We ran r²SCAN+rVV10 on In2Cs3Cl9 in No. 167 and found that its basal-plane hole effective mass is 3.6 m0 and its hole eff. mass (c direction) is 3.4 m0.
When HgZnTe2 in P-4m2 is calculated with r²SCAN+rVV10, the basal-plane hole effective mass is 0.38 m0 and the hole eff. mass (c direction) is 0.48 m0.
We ran r²SCAN on SnRb2H4 in No. 11 and found that its effective hole mass 26° away from the [10−1] direction is 1.2 m0, its hole effective mass along [010] is 1.6 m0 and its effective hole mass 15° away from the [101] direction is 1.7 m0.
We ran r²SCAN+rVV10 on C14H10N4 in P-1 and found that its mh* (14° from a) is 1.2 m0, its effective hole mass 2° away from the [011] direction is 4.1 m0 and its effective hole mass 16° away from the [01−1] direction is 24 m0.